Computed values

Crystal, Space group, System, Functional, Remark, Result
hexagonal MgGa3, P63/mmc, "neutral H in an interstitial position (H_i), 24-atom supercell", DFT-PBEsol, doubtful, D(E) averaged from about 0.4 eV below to about 0.4 eV above EF 0.399 states/eV per atom
hexagonal LaHg2, P6/mmm, -1% biaxial strain in the (0001) plane, r²SCAN+D4, -, D(E) averaged from about 0.4 eV below to about 0.4 eV above EF 0.672 states/eV per atom
rhombohedral AlRu, R-3m, -, DFT-PBEsol, -, D(E) averaged from about 0.4 eV below to about 0.4 eV above EF 0.725 states/eV per atom; direction-averaged ωp 7.833 eV; basal-plane Drude plasma energy ħω_p 7.840 eV; unscreened plasma frequency along c 7.819 eV; orientation-averaged ρλ product 5.576 10⁻¹⁶ Ω m²; ρλ figure of merit for basal-plane transport 5.556 10⁻¹⁶ Ω m²
cubic ZrAgCu4, F-43m, "Zr-site W (WZr), 1/4 substitution", DFT-PBEsol, "doubtful: the average over energy may be far from the value at the Fermi level itself, and can even change the other way", D(E) averaged from about 0.4 eV below to about 0.4 eV above EF 0.474 states/eV per atom
trigonal RbLi2Au3, P-3m1, -, DFT-PBEsol, -, D(E) averaged from about 0.4 eV below to about 0.4 eV above EF 0.255 states/eV per atom
trigonal La2Pd5Au5, P-3m1, "La-site Zr (ZrLa), 1/6 substitution", DFT-r2SCAN, -, D(E) averaged from about 0.4 eV below to about 0.4 eV above EF 0.395 states/eV per atom
1T-CrTe2, P-3m1, -, rev-vdW-DF2, -, D(E) averaged from about 0.4 eV below to about 0.4 eV above EF 0.521 states/eV per atom; DOS spin polarization near EF 47.85 %; maximum spin magnetic moment on a single atom 2.679 μB
orthorhombic CoMg4O5, Immm, -, DFT (LDA), doubtful, D(E) averaged from about 0.4 eV below to about 0.4 eV above EF 0.304 states/eV per atom; DOS spin polarization near EF -86.62 %
beta-V2N, -, "neutral B in an interstitial position (B_i), 27-atom supercell", revPBE, -, D(E) averaged from about 0.4 eV below to about 0.4 eV above EF 0.636 states/eV per atom
HfZr2AlC4, Pmmm, "Nb substituting for Zr, 12.5% Nb", DFT-r2SCAN, -, D(E) averaged from about 0.4 eV below to about 0.4 eV above EF 0.316 states/eV per atom
PdSe2, Pa-3, "As substituting for Se, 1 in 16", DFT-PBE, -, D(E) averaged from about 0.4 eV below to about 0.4 eV above EF 0.551 states/eV per atom
trigonal TaWMoP3, P3m1, -, SCAN, -, D(E) averaged from about 0.4 eV below to about 0.4 eV above EF 0.397 states/eV per atom
tetragonal WMoGe2Si2, P4mm, "neutral vacancy on the Si sublattice (VSi) (next to 5 Ge, 4 Mo and 1 W), 24-atom supercell", optB88-vdW, -, D(E) averaged from about 0.4 eV below to about 0.4 eV above EF 0.369 states/eV per atom
trigonal HfZr2W3N6, P3, -, DFT (LDA), -, D(E) averaged from about 0.4 eV below to about 0.4 eV above EF 0.165 states/eV per atom
tr6-CaSi2, -, "Si-site In (InSi) (site 1 of 2), 1/16 substitution", WC, -, D(E) averaged from about 0.4 eV below to about 0.4 eV above EF 0.173 states/eV per atom
rhombohedral InAlNSb, R3m, "Sb-site Se (SeSb), 1/7 substitution", TPSS, -, D(E) averaged from about 0.4 eV below to about 0.4 eV above EF 0.196 states/eV per atom
monoclinic Mn3VIn2B4, Cm, -, DFT-PBEsol, -, D(E) averaged from about 0.4 eV below to about 0.4 eV above EF 0.696 states/eV per atom; DOS spin polarization near EF -2.35 %; maximum spin magnetic moment on a single atom 0.806 μB; mixing enthalpy with respect to Cmmm Mn2InB2 and Cmmm V2InB2 9.220 meV/atom
rhombohedral HgGeO3, R32, "O-site N (NO) (2-fold site), 1/18 substitution", rSCAN, -, D(E) averaged from about 0.4 eV below to about 0.4 eV above EF 0.155 states/eV per atom
orthorhombic Ti2NbMoSi8, C222, -, DFT (LDA), -, D(E) averaged from about 0.4 eV below to about 0.4 eV above EF 0.351 states/eV per atom
trigonal ZrWC, P3m1, "Zr-site Hf (HfZr), 1/9 substitution", DFT-PBE, -, D(E) averaged from about 0.4 eV below to about 0.4 eV above EF 0.551 states/eV per atom
trigonal TaSiC2, P3m1, "Si-site In (InSi) (site 1 of 2), 1/8 substitution", DFT-PBE, -, D(E) averaged from about 0.4 eV below to about 0.4 eV above EF 0.204 states/eV per atom
hexagonal Ru5Ir, P-6m2, "Ru-site Ag (AgRu) (site 2 of 3), 20% Ag substitution", WC, "doubtful: the average over energy may be far from the value at the Fermi level itself, and can even change the other way", D(E) averaged from about 0.4 eV below to about 0.4 eV above EF 0.921 states/eV per atom
trigonal WVS3Se, P3m1, -, DFT (LDA), -, D(E) averaged from about 0.4 eV below to about 0.4 eV above EF 0.377 states/eV per atom; DOS spin polarization near EF -6.19 %; maximum spin magnetic moment on a single atom 0.375 μB
trigonal Nb2Sn2S5ClSe2, P3m1, middle impurity pair, r²SCAN+rVV10, -, D(E) averaged from about 0.4 eV below to about 0.4 eV above EF 0.244 states/eV per atom